Compound; Case; Theory; Remark; Result
nitrogen vacancy with an added hydrogen atom near the interface of Si3N4 deposited on the polar faces of GaN; 1.4 Å into the GaN from interface 1, the Ga face, (0001), of GaN against Si3N4; HISS; "one site in one model; the passivant doesn't stay bonded at the defect; its depth differs with its charge; not checked against measurements"; ΔE_rxn for passivation at EF = (EC + EV)/2 of GaN (molecular H2 reservoir, negative = exothermic) -0.60 eV
an N vacancy with added H near the interface of h-BN on monolayer MoS2; 1.8 Å into the h-BN from interface 1; HSE06+D3(BJ); "one site in one model; includes a wider rearrangement of the stack; its depth differs with its charge; not checked against measurements"; E_pass with H2 molecules, EF at midgap of monolayer MoS2, negative means exothermic 0.07 eV
C on O's site with added H near the interface of amorphous HfO2 on amorphous In2O3; 2.3 Å into the amorphous In2O3 from interface 1; r²SCAN; "one site in one model; includes a wider rearrangement of the stack; an unsure charge correction; the passivant doesn't stay bonded at the defect; its depth differs with its charge; not checked against measurements"; passivation reaction energy referenced to H2 molecules, with the Fermi level at mid-gap of amorphous In2O3 (negative = exothermic) -1.17 eV
Al on Ga's site with added H near the interface of amorphous Al2O3 on β-Ga2O3(-201); 2.3 Å into the β-Ga2O3 from interface 1; HSE06; "one site in one model; its depth differs with its charge; not checked against measurements"; passivation reaction energy (negative if exothermic) exchanging atoms with H2 molecules (Fermi level at mid-gap of β-Ga2O3) -0.99 eV
Si DB (back bonds: 2 Si, 1 O) + H near the HfSiO4/Si(001) interface; 0.7 Å into the Si from interface 1, the upper (001) face of Si against HfSiO4; r²SCAN; "one site in one model; a lower structure may be missing; the same calculation in HSE06 missed its lab check"; ΔE_pass (molecular H2 reference, EF at Si midgap, negative if exothermic) -1.23 eV
an O vacancy with added 2 H near the interface of SiO2 on 4H-SiC(11-20); 0.6 Å into the amorphous SiO2 from interface 1; r²SCAN; "one site in one model; the passivant doesn't stay bonded at the defect; not checked against measurements"; passivation reaction energy referenced to H2 molecules, with the Fermi level at midgap of 4H-SiC (negative = exothermic) -1.33 eV
Si vacancy with 4 added H near the amorphous SiO2/amorphous InGaZnO4 interface; 1.8 Å into the amorphous SiO2 from interface 1; r²SCAN; "one site in one model; includes a wider rearrangement of the stack; not checked against measurements"; passivation reaction energy referenced to H2 molecules, with the Fermi level at mid-gap of amorphous InGaZnO4 (negative = exothermic) -8.44 eV
C_O-H complex near the a-Al2O3/a-InGaZn4O7 interface; 1.9 Å into the amorphous InGaZn4O7 from interface 1; r²SCAN; "one site in one model; includes a wider rearrangement of the stack; an unsure charge correction; the passivant doesn't stay bonded at the defect; not checked against measurements"; passivation reaction energy referenced to H2 molecules, with the Fermi level at mid-gap of amorphous InGaZn4O7 (negative = exothermic) -0.67 eV
V_N–2H complex near the Si3N4/Si(001) interface; 0.3 Å into the amorphous Si3N4 from interface 1; HISS; "one site in one model; the carrier is trapped on other atoms nearby; the defect moves or rebonds away from this site; not checked against measurements"; ΔE_pass (molecular H2 reference, EF at Si midgap, negative if exothermic) -3.61 eV
N_Si–H complex near the SiO2/Si(001) interface (model 2); 3.1 Å into the Si from interface 1; HSE06; "one site in one model; not checked against measurements"; ΔE_pass (molecular H2 reference, EF at Si midgap, negative if exothermic) -0.87 eV
normal Si–Si bond plus one extra H atom near the interface of SiO2 with strain-relaxed Si0.25Ge0.75(001); 0.7 Å into the Si0.25Ge0.75 from interface 2; r²SCAN; "one site in one model; the passivant doesn't stay bonded at the defect; the defect moves or rebonds away from this site; its rebonding leaves an atom further out short of a bond; not checked against measurements"; ΔE_rxn for passivation at EF = (EC + EV)/2 of Si0.25Ge0.75 (molecular H2 reservoir, negative = exothermic) 0.92 eV
V_O–H complex near the Al2O3/GaN(0001) interface; 4.8 Å into the amorphous Al2O3 from interface 1, the Ga face, (0001), of GaN against Al2O3; HSE06; "one site in one model; includes a wider rearrangement of the stack; the defect moves or rebonds away from this site; a lower structure may be missing; the passivant doesn't stay bonded at the defect; not checked against measurements"; ΔE_rxn for passivation at EF = (EC + EV)/2 of GaN (molecular H2 reservoir, negative = exothermic) 0.21 eV
O vacancy with 2 added H atoms near the amorphous HfO2/amorphous Al2O3 interface; 0.1 Å into the amorphous Al2O3 from interface 1; r²SCAN; "one site in one model; a lower structure may be missing; the passivant doesn't stay bonded at the defect; includes a wider rearrangement of the stack; not checked against measurements"; passivation reaction energy referenced to H2 molecules, with the Fermi level at mid-gap of amorphous HfO2 (negative = exothermic) -0.07 eV
a Ge vacancy with added H near the interface of pseudomorphic Si0.5Ge0.5 on Si(001); 3.5 Å into the Si0.5Ge0.5 from interface 1; r²SCAN; "one site in one model; not checked against measurements"; ΔE_rxn for passivation at EF = (EC + EV)/2 of Si0.5Ge0.5 (molecular H2 reservoir, negative = exothermic) -0.48 eV
Ga dangling bond with N_3 back-bonding and an added H, near the Si3N4/Al0.25Ga0.75N interface on the polar faces; 0.6 Å into the Al0.25Ga0.75N from interface 1, the metal face, (0001), of Al0.25Ga0.75N against Si3N4; r²SCAN; "one site in one model; a lower structure may be missing; not checked against measurements"; ΔE_rxn for passivation at EF = (EC + EV)/2 of Al0.25Ga0.75N (molecular H2 reservoir, negative = exothermic) -0.47 eV
O vacancy with 2 added H atoms near the amorphous La2O3/amorphous SiO2 interface; 1.8 Å into the amorphous La2O3 from interface 1; r²SCAN; "one site in one model; the defect moves or rebonds away from this site; a lower structure may be missing; the passivant doesn't stay bonded at the defect; an unsure charge correction; its depth differs with its charge; not checked against measurements"; passivation reaction energy referenced to H2 molecules, with the Fermi level at mid-gap of amorphous La2O3 (negative = exothermic) -0.78 eV